{"formula": "Pb4Rb3CsBr12", "sg": "Pm", "xc": "HSE06", "calculated band gap [eV]": 3.7}
{"formula": "Cu3MnAu8", "sg": "C2/m", "xc": "r2SCAN", "calculated band gap [eV]": 0.0}
{"formula": "Zn2HfO4", "sg": "Pbam", "xc": "r2SCAN", "calculated band gap [eV]": 3.2}
{"formula": "CdZnI4", "sg": "P222_1", "xc": "DD-RSH-CAM", "calculated band gap [eV]": 4.5}
{"formula": "RbAgS", "sg": "P-6m2", "xc": "r2SCAN", "calculated band gap [eV]": 0.6}
{"formula": "fluorite CaF2", "case": "+3.38% shear strain between [001] and [110]", "xc": "LDA (VWN)", "calculated band gap [eV]": 7.0, "measured": "unstrained CaF2 (fluorite, Fm-3m): band gap 12.2 eV (low temperature)"}
{"formula": "Cu3Mg3S4Te2", "sg": "P3m1", "case": "at 1 GPa", "xc": "r2SCAN", "calculated band gap [eV]": 0.0}
{"formula": "Mg4CdSTe4", "sg": "Imm2", "xc": "HSE12", "calculated band gap [eV]": 2.8}
{"formula": "BaPtWO6", "sg": "P312", "xc": "DD-RSH-CAM", "calculated band gap [eV]": 4.5}
{"formula": "Al2Ga2Sr2TeS7", "sg": "Cm", "xc": "PBEsol", "calculated band gap [eV]": 2.6}
{"formula": "ZnMg3O4", "sg": "P3m1", "case": "-2% uniaxial strain along [0001]", "xc": "LDA", "calculated band gap [eV]": 2.2}
{"formula": "MgTiN2", "sg": "R-3m", "xc": "HSE06", "calculated band gap [eV]": 1.3}
{"formula": "VTiN", "sg": "P4/mmm", "case": "on the lattice of TiTaN", "xc": "HISS", "calculated band gap [eV]": 0.0}
{"formula": "GaNaCs2Cl6", "sg": "Fm-3m", "xc": "HSE06", "calculated band gap [eV]": 4.3}
{"formula": "PtCoCaO6", "sg": "P312", "xc": "optB88-vdW", "calculated band gap [eV]": 0.0}
{"formula": "GeH", "sg": "R-3m", "xc": "CAM-B3LYP", "calculated band gap [eV]": 4.2}